Simulation summary

r2SCAN + harmonic transition-state theory run on Ti5Si3 (No. 193), diffusion of interstitial chlorine, in the slowest direction, within the (001) plane (remark: not checked against measurements; one saddle of the network is mostly a move of host atoms, with an assumed prefactor) finished: log₁₀[D(100 °C)/(m² s⁻¹)] = -94.7, log₁₀[D(400 °C)/(m² s⁻¹)] = -54.7, log₁₀[D(800 °C)/(m² s⁻¹)] = -36.2, diffusion Ea (local Arrhenius slope, 400 °C) = 6.64 eV, log₁₀[D₀/(m² s⁻¹)] at 400 °C = -5.0
TASK run on H-decorated V_O near the interface of SiO2 on the polar faces of 4H-polytype SiC, 3.1 Å into the amorphous SiO2 from interface 1, the Si face, (0001), of 4H-SiC against SiO2 (remark: one site in one model; one charge is only metastable; the passivant doesn't stay bonded at the defect; the same calculation in HSE06 missed its lab check) finished: ε(+3/+1) − E_VBM, 4H-SiC = -0.86 eV, ε(+2/+1) − E_VBM, 4H-SiC = -1.96 eV